| Formula | Space group | System | Method | Remark | Result | experiment |
|---|---|---|---|---|---|---|
| MnP-type NiSi(010) under a monolayer of hexagonal BN | - | surface area per cell: 114 Å² | PBEsol + Boltzmann transport | the same calculation in r2SCAN missed its lab check on pure metals | fraction of drift momentum lost in surface scattering, 1 - p (0 if specular) 0.388; direction-averaged (ρ − ρ_bulk)·d per surface of a thick film 8.45 μΩ cm nm; resistivity size-effect coefficient per surface, Δρ × t, thick-film limit, transport along [100] 5.71 μΩ cm nm; resistivity size-effect coefficient per surface, Δρ × t, thick-film limit, transport along [001] 11.16 μΩ cm nm | - |
| hydrogen ion (H⁺, O–H bonded) at a wurtzite ZnO 180° DW (wall plane (11-20)) | - | armchair polarity-inversion boundary, defect charge +1, one per 116 Å² of interface, migration without kinks or bulging | PBEsol on r2SCAN+rVV10 geometries | not checked against measurements; the defect partly reverses its neighbours; uncorrected for its images' field, which can attract the wall | domain-wall step barrier through the defect, easier direction 0.830 eV; barrier to the wall stepping through the defect in the less favourable direction 0.830 eV; Ea for domain-wall motion past the defect (overall, easy direction) 1.292 eV; overall barrier to wall passage through the defect, higher-barrier direction 1.293 eV | - |
| monoclinic HfO2 | P21/c | Ca on Hf's site next to N on O's site, charge 0, at a 3-fold site of O, C1 symmetry | PBEsol at r2SCAN's lattice | - | N-O bond distance at the defect site 1.370 Å | - |
| the reaction NbCp2* + H* → Nb(Cp)* + CpH* on Si-terminated NbSi2(10-12) | - | - | harmonic transition-state theory on rev-vdW-DF2 | this method missed its lab check on barriers; a lower path, on which other bonds change too, may exist; the barrier may be far too high, as the path may not begin at the reactant's lowest pose; only an estimate, as no saddle converged | log10 of the forward rate constant in site⁻¹ s⁻¹ at 200 °C and unit coverages -2.8; log10 of the forward rate constant in site⁻¹ s⁻¹ at 300 °C and unit coverages 0.0; log10 of the forward rate constant in site⁻¹ s⁻¹ at 400 °C and unit coverages 2.0; log10 kb (s⁻¹ per site, unit coverages) at 300 °C -8.9 | - |
| HfI4 adsorbed on Si0.5Ge0.5(100)-(2×1), with one H on each dimer atom | - | coverage 0.82 per nm², intact | r2SCAN+rVV10 | one random arrangement of the alloy | adsorbate charge state from Bader charge analysis (net charge, electron gain negative) 0.01 e; ΔE_vac on adsorption 0.36 eV | - |
| rutile SnO2 | P42/mnm | Nb substituting for Sn (NbSn), defect charge +1, conc. 1E20 cm-3, w/o free-carrier scattering, directional avg. | PBEsol (partly with r2SCAN force constants) + T-matrix and Boltzmann transport | the same calculation in r2SCAN missed its lab check on dopants that give free carriers; the defect's scattering is probably a little low; the change in the bonds probably reaches beyond the atoms calculated | relative reduction in κph (300 K) 13 %; additional thermal resistivity at 300 K 4.0 m K/kW | - |
| the reaction CHC* → CH* + C* on Co/Si-terminated CoSi2(110) | - | - | rev-vdW-DF2 | not checked against measurements | reaction energy with each species adsorbed separately 0.16 eV | - |
| h-BN | - | B monovacancy (VB), at the measured lattice, charge -1, spin 1, about D3h symmetry, nucleus: B with 3 N at 1.40 to 1.47 Å, 1.4 Å from the atom with the most spin, mean of 6 alike | HSE | in a test radical the isotropic part was over 25% off the all-electron value | isotropic ¹¹B hyperfine coupling constant -0.29 MHz; ¹¹B anisotropic hyperfine constant b (A∥ = a + 2b) 2.80 MHz | - |
| Y substituting for Hf paired with an O vacancy at the 180° domain wall on (010) in polar orthorhombic (Pca2₁) HfO2 | - | tetragonal mode unflipped at the wall, zero polar-layer shift, total defect charge +1, sites (0, 0, 0) and (-0.25, -0.25, 0.25) of the nonpolar prototype cell, 3-fold O site, areal pair density 1/(53 Å²) | r2SCAN+rVV10 | - | min. Y bond length (most stable DW site) 2.18 Å; Bader charge of Y at its most stable site at the domain wall 2.24 e; minimum Y bond length in the lower-energy domain 2.17 Å; Bader partial charge of the yttrium atom in its preferred domain 2.22 e | - |
| Hf(HCl)(NH) on Hf/N-terminated HfN(100) | - | - | RPBE//rev-vdW-DF2 | the same calculation in rev-vdW-DF2 missed its lab check; the program warned about an electronic state; some starts fell apart, so it may be short-lived | E_f (vs. Hf(s), HCl(g), NH3(g), H2(g)) 0.85 eV | - |
| Si-I | - | substitutional Sn impurity adjacent to a substitutional Au impurity (SnSi–AuSi), charge state -1 | r²SCAN | such values missed their lab check; one k-point can split like atoms by about 0.3 eV; the frozen core may make Si's shifts 10 to 20% too large | initial-state Si 2p core-level binding energy shift relative to the pristine crystal, averaged over 2 atoms at 4.1 Å from the defect center (higher value of 2 inequivalent site types at that distance) -0.25 eV; initial-state Si 2p BE shift vs. the perfect crystal (avg. of 2 atoms, 4.6 Å from defect center) -0.21 eV; Si 2p binding energy shift relative to defect-free bulk in the initial-state approximation (single atom 4.7 Å from the defect centre) -0.38 eV; Si 2p binding energy shift relative to defect-free bulk in the initial-state approximation (single atom 5.1 Å from the defect centre) -0.11 eV | - |
| electron-impact polar dissociation of Al(NCO) gas to NCO⁻ + Al⁺ | - | - | CCSD(T)//ωB97X-D3(BJ) | not checked against measurements | thermodynamic threshold energy at 0 K 7.68 eV | - |
| amorphous indium gallium zinc oxide with an atomic ratio of In:Ga:Zn = 2:1:3 | - | O atom (bonded to 2 In and 1 Ga; 3.93 Å from the defect) at interstitial H (charge -1; as a hydroxyl; nearest metals In at 2.5 Å, Zn at 2.7 Å, In at 2.8 Å, In at 2.8 Å and In at 3.1 Å) | LAK on r2SCAN geometries | such values missed their lab check; a learned potential made the glass; it may ionize in a larger cell; metals trap two of the electrons, and in HSE06 such forms are almost never as stable as charge +1; includes a lasting rearrangement of the glass | nuclear quadrupole coupling constant C_Q of ¹⁷O 5.10 MHz | - |
| bare W(110) | - | reaction MoO2Cl2 → MoO2Cl* + Cl* at a full inhibitor layer of trimethoxy(propyl)silane (bound by Si(nPr)(OMe)3 → SiC5H13O2* + CH2O* + ½ H2; 2.0 per nm²), less one molecule per cell,, 1.48 nm² cell | optB88-vdW//r2SCAN+rVV10 | not checked against measurements; a higher saddle may lie on the way; from a constrained structure, not a true saddle; the reference layer relaxed to a lower form | TS energy relative to separated reactants -4.51 eV | - |
| gas-phase ion-pair formation e⁻ + Ru(EtCp)2 → Ru(EtCp)⁺ + EtCp⁻ + e⁻ | - | - | r2SCAN-D4//ωB97X-D3(BJ) | not checked against measurements | thermodynamic threshold energy at 0 K 9.75 eV | - |
| gaseous B(SMe)3 | - | name: tris(methanethiolato)borane | binary-encounter-Bethe (BEB) theory on Hartree-Fock orbitals with an ωB97M-V threshold | not checked against measurements | total electron impact ionisation cross-section at 70 eV 21.4 Å²; total electron impact ionisation cross-section at 100 eV 20.3 Å²; total electron impact ionisation cross-section at 200 eV 15.5 Å²; total electron impact ionisation cross-section at 500 eV 8.83 Å²; total electron impact ionisation cross-section at 1000 eV 5.28 Å² | - |
| hexagonal GaN | - | N monovacancy adjacent to As substituting for N (VN–AsN), lowest-energy structure taken separately for each charge | HSE | its two charges lie on unlike sites or axes; not checked against measurements | (+1/0) charge transition level above the VBM at -1.5% hydrostatic volume change 2.693 eV; (+1/0) charge transition level above the VBM at +1.5% hydrostatic volume change 2.745 eV; (+1/0) charge transition level above the VBM at -2% biaxial strain in the (001) plane 2.612 eV; (+1/0) charge transition level above the VBM at +2% biaxial strain in the (001) plane 2.642 eV; Fermi level above EV at which the stable charge state changes between +1 and 0, for the lowest-energy defect orientation at -1% strain under uniaxial stress along [100] 2.649 eV; Fermi level above EV at which the stable charge state changes between +1 and 0, for the lowest-energy defect orientation at +1% strain under uniaxial stress along [100] 2.705 eV | - |
| the gas-phase dissociation SnCl(NMe2) → Sn(NMe2) + Cl | - | - | ωB97M-V//ωB97X-D3(BJ) | not checked against measurements | bond dissociation energy D_0 4.14 eV | - |
| amorphous indium gallium zinc oxide with an atomic ratio of In:Ga:Zn = 4:2:3 | - | In atom (bonded to 6 O at 2.09 to 2.23 Å), sample 5, generated by quenching, no defect introduced | LAK on r2SCAN geometries | such values missed their lab check, which had only other elements; a learned potential made the glass | quadrupole coupling constant C_Q of ¹¹⁵In -173 MHz | - |
| Ti adsorbed on free-standing single-layer SnO | - | - | rev-vdW-DF2 | the electrons may not be bound; the same atoms are lower as another defect; one charge is never the lowest in HSE06 (negative U); an unsure charge correction; such values missed their lab check | (-1/-2) charge transition level above the VBM 3.54 eV; (-1/-2) charge transition level below the CBM -0.50 eV; ε(-1/-2) − E_vac -2.04 eV | - |
| PtSi(100) slab | Pnma | outer planes as cut: Si/Pt2/Si/Si at depths of 0.0/1.0/2.0/2.8 Å, axes: 5.7 × 3.6 × 6.0 Å | RPBE//rev-vdW-DF2 | not checked against measurements | E_vac − EF 4.87 eV | PtSi (Pnma): work function 4.97 eV |
| amorphous indium gallium zinc oxide with an atomic ratio of In:Ga:Zn = 5:1:3 | - | In atom (bonded to 5 O; to 6 O without the defect; 3.37 Å from the defect) at an O vacancy holding two H (charge +2; as one H on metal and a hydroxyl; the missing O was bonded to 2 In and 1 Zn; nearest metals In at 2.0 Å, In at 2.1 Å, Zn at 2.3 Å, In at 3.2 Å and Zn at 3.3 Å) | HSE06 on r2SCAN geometries | such values missed their lab check, which had only other elements; a learned potential made the glass | quadrupole coupling constant C_Q of ¹¹⁵In 152 MHz | - |
| the gas-phase reaction Sc(OtBu)3 + H2O → Sc(OH)(OtBu)2 + tBuOH | - | - | transition-state theory on ωB97M(2)//PBE0-D3(BJ) | not checked against measurements; the saddle lies below the separated products; the reactants first form a complex; the barrier from the reactants' complex may be much higher | log10 of the pseudo-first-order rate constant in s⁻¹ at 100 Pa of co-reactant and 200 °C 6.7; log10 of the pseudo-first-order rate constant in s⁻¹ at 100 Pa of co-reactant and 400 °C 6.2 | - |
| Te-I | - | substitutional Si impurity (SiTe), atoms exchanged with reservoirs of the pure elements | r2SCAN+rVV10 with HSE06 band edges | an unsure finite-size correction; not checked against measurements | midgap formation energy 1.04 eV; favoured charge state with the Fermi energy at the middle of the band gap -2 e | - |